Calculated properties

[the study of a defect (r²SCAN, along one configuration coordinate)] Zn2SiO4 [R-3], B on Si's site: full width at half-maximum (FWHM) of the defect-related PL band at 300 K = 0.70 eV, Huang-Rhys factor of the defect = 13.1
[the study of a defect (r²SCAN, along one configuration coordinate)] Zn2GaPN4 [I-4, no. 82], C atom occupying a N lattice site: full width at half-maximum (FWHM) of the defect-related PL band at 300 K = 0.51 eV, Huang-Rhys factor of the defect = 7.5
[the study of a defect (r²SCAN, along one configuration coordinate)] scandium sesquisulfide [Fddd, no. 70], Cd atom occupying a Sc lattice site: full width at half-maximum (FWHM) of the defect-related PL band at 300 K = 0.33 eV, Huang-Rhys factor of the defect = 9.9
[the study of a defect (r²SCAN, along one configuration coordinate)] Al2CS [I-42d], Pt on Al's site: full width at half-maximum (FWHM) of the defect-related PL band at 300 K = 0.51 eV, Huang-Rhys factor of the defect = 4.7
[the study of a defect (r²SCAN, along one configuration coordinate)] Ag2Ga2Se3S [C2], Ni on Ga's site: full width at half-maximum (FWHM) of the defect-related PL band at 300 K = 0.24 eV, Huang-Rhys factor of the defect = 9.1
[the study of a defect (r²SCAN, along one configuration coordinate)] Cu2ZnSiTe2S2 [C2], Rh on Si's site: full width at half-maximum (FWHM) of the defect-related PL band at 300 K = 0.20 eV, Huang-Rhys factor of the defect = 7.1
[the study of a defect (r²SCAN, along one configuration coordinate)] ordered LiTa0.5Nb0.5O3 [R3, no. 146], Ti atom occupying a Ta lattice site: full width at half-maximum (FWHM) of the defect-related PL band at 300 K = 0.71 eV, Huang-Rhys factor of the defect = 21.0
[the study of a defect (r²SCAN+rVV10, along one configuration coordinate)] anorpiment (arsenic(III) sulfide), Pd atom occupying an As lattice site: full width at half-maximum (FWHM) of the defect-related PL band at 300 K = 0.32 eV, Huang-Rhys factor of the defect = 13.3
[the study of a defect (r²SCAN, along one configuration coordinate)] indium gallium zinc oxide [R3m, no. 160], Fe atom occupying a Ga lattice site: full width at half-maximum (FWHM) of the defect-related PL band at 300 K = 0.65 eV, Huang-Rhys factor of the defect = 11.2
[the study of a defect (r²SCAN+rVV10, along one configuration coordinate)] ordered Mg0.25Cd0.75S [P-43m, no. 215], Li atom occupying a Mg lattice site: full width at half-maximum (FWHM) of the defect-related PL band at 300 K = 0.46 eV, Huang-Rhys factor of the defect = 32.7
[the study of a defect (r²SCAN, along one configuration coordinate)] LaP7 [P21/c, no. 14], Mn atom occupying a P lattice site: full width at half-maximum (FWHM) of the defect-related PL band at 300 K = 0.24 eV, Huang-Rhys factor of the defect = 7.3
[the study of a defect (r²SCAN+rVV10, along one configuration coordinate)] B8 magnesium telluride, Tl atom occupying a Mg lattice site: full width at half-maximum (FWHM) of the defect-related PL band at 300 K = 0.28 eV, Huang-Rhys factor of the defect = 13.0
[the study of a defect (r²SCAN, along one configuration coordinate)] S12A7 [I-4, no. 82], Fe atom occupying an Al lattice site: full width at half-maximum (FWHM) of the defect-related PL band at 300 K = 0.86 eV, Huang-Rhys factor of the defect = 26.7
[the study of a defect (r²SCAN, along one configuration coordinate)] M'-yttrium tantalate [P2/c, no. 13], Ce atom occupying a Ta lattice site: full width at half-maximum (FWHM) of the defect-related PL band at 300 K = 0.47 eV, Huang-Rhys factor of the defect = 8.1
[the study of a defect (r²SCAN+rVV10, along one configuration coordinate)] monoclinic As2Se3 [P21/c], Be on As's site: full width at half-maximum (FWHM) of the defect-related PL band at 300 K = 0.29 eV, Huang-Rhys factor of the defect = 10.7
[the study of a defect (r²SCAN, along one configuration coordinate)] ordered PbZr0.625Ti0.375O3 [Pm, no. 6], Ni atom occupying a Zr lattice site: full width at half-maximum (FWHM) of the defect-related PL band at 300 K = 0.69 eV, Huang-Rhys factor of the defect = 16.5